compound  symmetry  system  theory  remark  result  experimental value
gadolinium copper oxide (GdCuO2)  R-3m  (11-20) slab, 3.6 Å slab  r²SCAN  -  ionisation energy 4.61 eV  -
Ni7SiAl8  Cmmm  intermediate pair  HSE03  -  average DOS within approximately ±0.4 eV of the Fermi level 0.245 states/eV per atom  -
CsGeSbBr6(11-20)  P312  7.2 Å slab  r²SCAN  -  surface energy σ 0.04 J m⁻²  -
lanthanum yttrium gold germanide (LaY3Au4Ge4)  C2/m  -  r²SCAN  -  E_form -0.92 eV atom⁻¹  -
MnFe3CoNi  P4mm  (110) surface, 5.2 Å film  HSE  -  calculated VBM–CBM gap 0.00 eV  -
Mg-Sc-Ni compound MgScNi  -  (001)-oriented film, approximately 8 Å thick, indexed in the ordered unit cell, with Zn on the outermost Mg sites  GGA-PBEsol  -  mean nearest-neighbour (NN) spacing 2.513 Å; vertical distance between the top and bottom atoms 5.588 Å; distance from a substituted site to the nearest host atom in the film 2.458 Å  -
tantalum palladium telluride (TaPdTe5)  Cmcm  two-dimensional structure, 2L  r2SCAN+D3(BJ)  -  WF 4.83 eV  -
V-Ru compound V2Ru  -  (0001)-oriented film, approximately 13 Å thick, {111} in cubic notation  vdW-DF3-opt2  -  average DOS within approximately ±0.2 eV of the Fermi level 0.944 states/eV per atom  -
Li2HgSiSe4  I-42m  -  r2SCAN+rVV10  doubtful: it includes the strain energy of another functional's geometry  E_form -0.82 eV atom⁻¹  -
cadmium zinc oxide (Cd2ZnO3)  Imm2  -  HSE  -  calculated maximum gap around the Fermi energy 1.283 eV; calculated ε(lowest unoccupied) − ε(highest occupied) 1.283 eV  -
cesium lithium iridium bromide (Cs2LiIrBr6)  P-3m1  -  rSCAN  doubtful  CBM effective mass 1.27 m₀  -
Sc-Hf-Al compound ScHf2Al9  P4/mmm  neutral V_Al center (site 4 of 4), 24-atom supercell, elemental reference states  r2SCAN+SOC  doubtful: it includes the strain energy of another functional's geometry  formation energy 1.44 eV  -
Pd-Cu-Sn compound Pd5CuSn2  Pbam  neutral V_Cu center, supercell of 32 atoms  GGA-PBEsol  -  average DOS within approximately ±0.4 eV of the Fermi level 0.330 states/eV per atom  -
MoSi  P4/nmm  neutral Si-on-Mo antisite, 32-atom cell  HSE  -  average DOS within approximately ±0.4 eV of the Fermi level 0.278 states/eV per atom  -
molybdenum gallium boride (Mo2GaB)  P63/mmc  -  PET-MAD-S 1.6 (machine-learned potential)  -  modulus of rigidity (Hill average) 81.73 GPa; modulus of elasticity (Hill average) 212.6 GPa; elastic stiffness constant C11 283.3 GPa; elastic stiffness constant C12 108.1 GPa; elastic stiffness constant C13 159.5 GPa; elastic stiffness constant C33 189.3 GPa  -
In3Ga2As3Sb2  Imm2  (100) surface, 8.6 Å film  LDA  -  ionisation energy 4.69 eV  -
ScHf2ZrN4  P2/m  neutral Sc vacancy, 32-atom cell, from the pure elements  GGA-PBEsol  -  formation energy 3.71 eV  -
Au-Ag compound Au5Ag4  I4/mmm  -  PET-OMat-S (machine-learned potential)  -  mean atomic volume 17.8 Å^3/atom  -
silver indium selenide  R-3m  -  PBEsol0  -  calculated maximum gap around the Fermi energy 0.675 eV; calculated ε(lowest unoccupied) − ε(highest occupied) 0.675 eV  AgInSe2 (chalcopyrite, I-42d): band gap = 1.24 eV (direct)
ordered Cd0.5Hg0.5Te  -  Cu_Hg center in a sheet, 1 in every 8 substituted  AM05  doubtful  WF 4.80 eV  -
Rb2NbO3F  I4mm  (100) surface, 10.0 Å film  r2SCAN+D3(BJ)  -  surface energy σ 0.82 J m⁻²  -
Fe-Co-Al compound FeCoAl2  -  (110)-oriented film, approx. thickness 8 Å, Pt instead of the outermost Co  r²SCAN  -  total magnetic moment per atom 0.34 μB/atom  -
lead titanate(010)  C2/m  7.6 Å slab  LDA  -  electron affinity (EA) 2.98 eV  -
FeTeO3F(001)  P21/c  12.3 Å slab  HSE12s  not the ground state  total magnetic moment per atom 0.83 μB/atom  -
K2AuI3Br2  P-1  -  r2SCAN+rVV10  doubtful: it includes the strain energy of another functional's geometry  excess enthalpy over a mechanical mixture of C2/m K2AuI5 and C2/m K2AuBr5 -0.688 meV atom⁻¹  -
Ti-Mo-Mn compound Ti2MoMn3  -  (110)-oriented film, approx. thickness 8 Å, Fe instead of the outermost Mn  r²SCAN  doubtful  calculated VBM–CBM gap 0.00 eV  -
palladium copper telluride (PdCuTe4)  P2/m  neutral H_i center, supercell of 24 atoms  HSE  -  average DOS within approximately ±0.4 eV of the Fermi level 0.425 states/eV per atom  -
iridium(III) sulfide  Pbcn  Co_Ir center, 1 in every 16 substituted  r²SCAN  -  lattice constant a 8.488 Å; lattice constant b 6.011 Å; lattice parameter c 6.150 Å; average bond length at the dopant site (6 nearest neighbors) 2.327 Å; change in cell volume per atom -0.708 %  -
Rb2Cd2SSe2(110)  C2/m  4.1 Å slab  r²SCAN  -  calculated VBM–CBM gap 2.54 eV  -
Ta-Nb-Ag compound Ta2NbAg6  R-3m  -  PET-OMat-S (machine-learned potential)  -  E_form 0.32 eV atom⁻¹  -
Ag-In compound Ag7In6  R-3m  neutral V_In center (8-fold site), 26-atom host supercell, Ag-rich regime  BEEF-vdW  doubtful: it includes the strain energy of another functional's geometry  formation energy 0.07 eV  -
magnesium palladium antimonide (Mg3Pd4Sb)  R-3m  neutral V_Sb center, supercell of 32 atoms  r2SCAN+D3(BJ)-ATM  -  average DOS within approximately ±0.4 eV of the Fermi level 0.359 states/eV per atom  -